DFT results

Q: What does GGA-PBEsol give for a neutral vacant Fe site in Co2 Fe1 Hf3 in P-3m1 (36-atom simulation cell, with respect to the elemental phases)?
A: The defect formation energy is 1.12 eV.

Task: estimate the r²SCAN result for the (100) facet of Rh2 Y2 Zn1 in C2/c (9.5 Å thick film).
Answer: mean nearest-neighbour (NN) spacing 2.622 Å, slab thickness between the outermost nuclei 7.698 Å and shortest interatomic distance 2.528 Å